compound  system  method  remark  result
pristine (100) surface of TiN  reaction [C8H17S]* + MoO2Cl2 → Cl* + [C8H17S]MoO2Cl at a full inhibitor layer of 1-octanethiol (bound by OctSH → C8H17S* + ½ H2; 5.6 per nm²), simulation cell cross-section 1.78 nm²  r2SCAN+rVV10  not checked against measurements  reaction energy (from the separated reactants to the separated products) 1.78 eV
bare W(110)  reaction Hf(NEtMe)4 → Hf(NEtMe)3* + NEtMe* (Hf(NEtMe)4 = tetrakis(ethylmethylamido)hafnium) at a full inhibitor layer of butanethiol (bound by BuSH → C4H9S* + ½ H2; 6.1 per nm²), 1.48 nm² cell, gas at 10 Pa  transition-state theory on r2SCAN+rVV10  not checked against measurements; a surface atom is drawn up, over an unknown barrier; from a constrained structure, not a true saddle; the final products' energy is unknown; with estimated vibrations  log10 of the net rate per site in s⁻¹, ignoring competing reactions (150 °C) -122.5; log10 of the net rate per site in s⁻¹, ignoring competing reactions (250 °C) -100.4; log10 of the net rate per site in s⁻¹, ignoring competing reactions (350 °C) -85.4